With DFT-PBEsol, we obtain for tetragonal Au5ZnSb [P4/mmm] a density of states within about 0.4 eV of the Fermi level of 0.386 states/eV per atom.
Calculations on trigonal CaMg8Y3 [P3m1] with DFT-HSE06 yield a density of states within about 0.4 eV of the Fermi level of 0.726 states/eV per atom.
With r2SCAN+SOC, we obtain for a neutral Ti-on-Te antisite in Ti4BTe2 [I4/m] (28-atom cell) (remark: doubtful: the average over energy may be far from the value at the Fermi level itself, and can even change the other way) a density of states within about 0.4 eV of the Fermi level of 0.835 states/eV per atom.
Calculations on neutral H at an interstitial site in rhombohedral Pt2NiCuAl2 [R3m] (24-site supercell) with vdW-DF2 yield a density of states within about 0.4 eV of the Fermi level of 0.509 states/eV per atom.